First-principles data

PBE gives SiGeO4 (P2_1, no. 4) ((001)-plane biaxial strain: -3%) (remark: doubtful) a hole mass (harmonic mean over directions) of 3.300 m_e.
GFN1-xTB (tight binding) gives Bi5SbSe4Te5 (Cm) (+1.2% biaxial strain in the (001) plane) a volume of 28.4 Å³ per atom.
r2SCAN gives AgPtTa3W3 (Pmmm, no. 47) ((001)-plane biaxial strain: -1.5%) a lattice constant a of 3.382 Å, a lattice constant b of 4.351 Å, a lattice constant c of 8.898 Å, a density of 17.72 g/cm³, a mean distance to the nearest neighbour of 2.755 Å and a shortest distance from Pt to its first shell of neighbours of 2.755 Å.
PBE predicts that CuZn4MgO6 (P3m1, no. 156) (fixed MgZn4CdO6 cell) has a magnetic moment of 0.05 μB per atom.
GW (G0W0@PBE) gives ScTaO4 (scandium tantalate) (P-4m2, no. 115) a theoretical band gap of 3.84 eV.
PBEsol gives HfMoS4 (P-4m2) (on the lattice of HfZrS4) a magnetic moment of 0.33 μB per atom.
PET-OMat-S (machine-learned potential) gives Ni4HCl (P2/m) a bulk modulus of 92 GPa.
r2SCAN gives Al4InSb5 (R3m, no. 160) (P = 2 GPa) a change in volume of -3.414 %.